At the DFT (PBEsol) level, an antifluorite potassium telluride(111) slab (thickness t = 4.8 Å) (remark: doubtful: it includes the strain energy of another functional's geometry) shows a surface formation energy of 0.16 J m⁻².
At the DFT (PBE) level, a potassium chloride(001) slab (thickness t = 12.5 Å) (remark: doubtful: it includes the strain energy of another functional's geometry) shows a surface formation energy of 0.10 J m⁻². When it is measured, the surface energy is 0.11 J/m² (single crystal, (001) face, 298 K, in air, cleavage).
At the SevenNet-l3i5 (machine-learned potential) level, a SrCa4S5(11-20) slab in R-3m (thickness t = 6.1 Å) shows a surface formation energy of 0.95 J m⁻².
At the LDA+U level, a TaVO5(010) slab in P2_1/m (thickness t = 5.6 Å) (remark: doubtful: it includes the strain energy of another functional's geometry) shows a surface formation energy of 0.85 J m⁻².